Q: What does an independent-particle absorption spectrum (r2SCAN, shifted to HSE06's gap) give for ordered Ga1.75Al0.25O3 (P-1)?
A: The theoretical absorption onset relative to the band gap is 0.12 eV, the birefringence Δn at 589 nm is 0.020 and the index of refraction n for 589 nm light is 1.87.

Q: What does an independent-particle absorption spectrum (r2SCAN+U, shifted to HSE06's gap) give for CuFeO3 (C2/m) (gap: HSE06, wavelength: 193, thickness: 500)?
A: The theoretical absorption onset relative to the band gap is 0.09 eV, the index of refraction n for 193 nm light is 1.30 and the birefringence Δn at 193 nm is 0.346.

Q: What does an independent-particle absorption spectrum (r2SCAN, shifted to HSE06's gap) give for RbPbIO6 (P6322)?
A: The theoretical absorption onset relative to the band gap is 0.86 eV, the birefringence Δn at 589 nm is 0.117 and the index of refraction n for 589 nm light is 1.83.

Task: estimate the an independent-particle absorption spectrum (r2SCAN+U, shifted to HSE06's gap) result for Magnéli phase tetravanadium heptoxide (gap: HSE06, wavelength: 589, thickness: 100).
Answer: theoretical absorption onset relative to the band gap 0.13 eV, index of refraction n for 589 nm light 3.43 and birefringence Δn at 589 nm 0.883